First-principles data

With DFT-HSE06, we obtain for the (001) face of Au-Ag compound Au2Ag3 (C2/m, monoclinic) (thickness t = 13.6 Å) (remark: doubtful: it includes the strain energy of another functional's geometry) a γ_surf of 0.94 J m-2.

With SevenNet-0 (machine-learned potential), we obtain for the (110) face of Mg-Sc-Fe compound MgSc3Fe2 (P4/mmm, tetragonal) (thickness t = 11.0 Å) a γ_surf of 0.99 J m-2.

Calculations on the (100) face of lanthanum tin oxide (La4Sn2O) (I4/mmm, tetragonal) (thickness t = 4.8 Å) with DFT-HSE06 (remark: doubtful: it includes the strain energy of another functional's geometry) yield a γ_surf of 0.78 J m-2.

Calculations on the (010) surface of InAu2SnBi (C2/m) (8.9 Å film) with MACE-MPA-0 (machine-learned potential) yield a γ_surf of 0.45 J m-2.

Calculations on the (100) face of potassium silver vanadium oxide (KAg2VO4) (I-42m, tetragonal) (thickness t = 11.6 Å) with r2SCAN+D3(BJ)-ATM yield a γ_surf of 0.54 J m-2.

With SCAN+rVV10, we obtain for the (100) surface of Pt8Ge (I4/mmm) (16.5 Å film) (remark: doubtful: it includes the strain energy of another functional's geometry) a γ_surf of 1.79 J m-2.

Calculations on the (100) surface of FrAsSe3 (P21) (14.8 Å film) with DFT-r2SCAN yield a γ_surf of 0.32 J m-2.

With MS1, we obtain for the (001) face of clinopyroxene NaFeGe2O6 (thickness t = 7.9 Å) (remark: not the ground state; doubtful: it includes the strain energy of another functional's geometry) a γ_surf of 1.10 J m-2.

Calculations on the (010) face of calcium aluminum silicide (Ca2AlSi) (Amm2, orthorhombic) (thickness t = 6.6 Å) with DFT-HSE06 (remark: doubtful: it includes the strain energy of another functional's geometry) yield a γ_surf of 0.94 J m-2.

Calculations on the (100) face of Sr-Au-Al compound Sr2Au2Al (Fdd2, orthorhombic) (thickness t = 8.1 Å) with HSEsol (remark: doubtful: it includes the strain energy of another functional's geometry) yield a γ_surf of 0.75 J m-2.

With HISS, we obtain for the (11-20) surface of RbBiF6 (R-3) (15.7 Å film) (remark: doubtful: it includes the strain energy of another functional's geometry) a γ_surf of 0.07 J m-2.

Calculations on the (100) face of Cs3VO2S2 (Imm2, orthorhombic) (thickness t = 13.0 Å) with DFT-PBEsol (remark: doubtful: the cells may differ in a second way, such as a distortion that only some of them made, so their differences needn't come from the stated change) yield a γ_surf of 0.02 J m-2.

With r2SCAN+rVV10+SOC, we obtain for the (100) face of Ca-La-Pd compound CaLa2Pd (Pnma, orthorhombic) (thickness t = 11.1 Å) (remark: doubtful: it includes the strain energy of another functional's geometry) a γ_surf of 0.99 J m-2.

Calculations on the (110) face of Rh-Au-Cu compound RhAuCu2 (P4/mmm, tetragonal) (thickness t = 7.8 Å) with DFT-PBEsol yield a γ_surf of 1.80 J m-2.

Calculations on the (11-20) face of lithium cerium copper phosphide (LiCeCu2P2) (P-3m1, trigonal) (thickness t = 5.9 Å) with PBEsol+SOC yield a γ_surf of 1.34 J m-2.

With r2SCAN+SOC, we obtain for the (101) face of barium ruthenium phosphide (BaRuP) (P4/nmm, tetragonal) (thickness t = 14.9 Å) (remark: doubtful: it includes the strain energy of another functional's geometry) a γ_surf of 0.93 J m-2.

Calculations on the (10-10) face of Mn-Co compound MnCo (P-3m1, trigonal) (thickness t = 10.6 Å) with DFT-PBEsol (remark: doubtful) yield a γ_surf of 3.12 J m-2.

Calculations on the (110) face of Mg-Zr-Pt-Ag compound MgZrPtAg (F-43m, cubic) (thickness t = 7.0 Å) with r2SCAN+SOC (remark: doubtful: it includes the strain energy of another functional's geometry) yield a γ_surf of 1.33 J m-2.

With DFT-PBEsol, we obtain for the (111) face of K-Pt compound K2Pt (Fm-3m, cubic) (thickness t = 8.6 Å) a γ_surf of 0.18 J m-2.

With r2SCAN+rVV10, we obtain for the (110) face of Co-Cu-Al compound Co3CuAl4 (P4/mmm, tetragonal) (thickness t = 6.0 Å) a γ_surf of 2.40 J m-2.

Calculations on the (100) surface of LaIrSbO (P4/nmm) (10.5 Å film) with DFT-HSE06 (remark: doubtful: it includes the strain energy of another functional's geometry) yield a γ_surf of 1.01 J m-2.

With DFT-HSE06, we obtain for the (110) surface of RuPtP (F-43m) (3.9 Å film) (remark: doubtful: it includes the strain energy of another functional's geometry) a γ_surf of 1.98 J m-2.

With r2SCAN+SOC, we obtain for the (100) face of iridium silicide (Ir2Si) (Pnma, orthorhombic) (thickness t = 7.9 Å) (remark: doubtful: it includes the strain energy of another functional's geometry) a γ_surf of 2.46 J m-2.

With BEEF-vdW, we obtain for the (010) face of Ca-Mg-Zn compound CaMg3Zn (P21/m, monoclinic) (thickness t = 4.3 Å) (remark: doubtful: it includes the strain energy of another functional's geometry) a γ_surf of 0.73 J m-2.

With SG4, we obtain for the (10-10) face of calcium nickel indium germanide (Ca3NiIn3Ge2) (P-62m, hexagonal) (thickness t = 6.3 Å) (remark: doubtful: it includes the strain energy of another functional's geometry) a γ_surf of 1.09 J m-2.

With DFT-HSE06, we obtain for the (001) face of Bi2SO6 (C2/c, monoclinic) (thickness t = 7.8 Å) a γ_surf of 0.29 J m-2.

With DFT-r2SCAN, we obtain for the (110) surface of Rh5Cu (C2/m) (10.2 Å film) a γ_surf of 2.59 J m-2.

With HSE12s, we obtain for the (11-20) face of Co-Cu-Sn compound CoCuSn2 (P-6m2, hexagonal) (thickness t = 8.0 Å) (remark: doubtful: it includes the strain energy of another functional's geometry) a γ_surf of -0.33 J m-2.

With HISS, we obtain for the (10-10) face of Mn-Rh compound Mn5Rh (P-62m, hexagonal) (thickness t = 15.1 Å) (remark: doubtful: it includes the strain energy of another functional's geometry) a γ_surf of 2.12 J m-2.

Calculations on the (110) face of Mg-Sc-Zn compound MgSc2Zn (P4mm, tetragonal) (thickness t = 11.1 Å) with AM05 (remark: doubtful: it includes the strain energy of another functional's geometry) yield a γ_surf of 1.27 J m-2.

Calculations on the (11-20) face of CdZn3Se3Te (P3m1, trigonal) (thickness t = 10.3 Å) with DFT-PBEsol yield a γ_surf of 0.20 J m-2.

Calculations on the (11-20) face of chromium gallium nitride (Cr2GaN) (R3m, rhombohedral) (thickness t = 8.5 Å) with GAM (remark: doubtful: it includes the strain energy of another functional's geometry) yield a γ_surf of 1.32 J m-2.